Simulation summary

1. Ti-Ni-Pt-Al compound Ti$_{2}$NiPtAl$_{10}$ in I4/mmm, #139: PET-OMat-S (machine-learned potential) ΔH$_{f}$ -0.5 eV/atom
2. Be4Sn4P6BiSb in P1: GGA-PBEsol (remark: doubtful: it relaxed to a cell whose proportions differ from the given one's by over 8%) ΔH$_{f}$ -0.1 eV/atom
3. TiSb$_{3}$P in Pm, #6: HSE ΔH$_{f}$ -0.1 eV/atom
4. HfIn$_{2}$SiO$_{7}$ in Cm, #8: LDA (remark: doubtful: it includes the strain energy of another functional's geometry) ΔH$_{f}$ -2.6 eV/atom